We ran r2SCAN meta-GGA on Cu2 Ge1 O4 Pb1 [I222, No. 23] and found that its calculated VBM–CBM gap is 1.0 eV.

We ran r2SCAN meta-GGA on C1 Ge4 Sn7 [P3m1, No. 156] and found that its density of electronic states g(E) within roughly 0.4 eV on either side of the Fermi level is 0.180 states/eV per atom.

We ran HSE06 hybrid DFT on CaTlInPbCl6 [R3] (on the lattice of CaTlInPbBr6) and found that its nearest-neighbor distance averaged over all atoms is 2.874 Å and its average nearest-neighbor distance at the 4-coordinate Cl site is 3.165 Å.

We ran rVV10 on Fe1 Mn3 Pt4 [P4/mmm, No. 123] (remark: not the ground state) and found that its volume is 15 Å^3/atom.

When C1 W1 [Fm-3m, No. 225] (at the lattice parameters of TaC) is calculated with r2SCAN meta-GGA, the density of electronic states g(E) within roughly 0.2 eV on either side of the Fermi level is 0.561 states/eV per atom.

We ran SCAN on Hf2TiVO8 [Pmm2] (at 4.5 GPa) and found that its net magnetization is 0.1 μB/atom.

When Ge3 S2 Se2 Sn1 [Pmm2, No. 25] is calculated with MACE-MPA-0 (machine-learned potential), the formation enthalpy is -0.3 eV atom⁻¹.

When S1 Te5 Zn6 [P3m1, No. 156] (biaxial ε_∥ = +1.5%, (10-10) plane) is calculated with HSE06 hybrid DFT, the calculated VBM–CBM gap is 1.3 eV.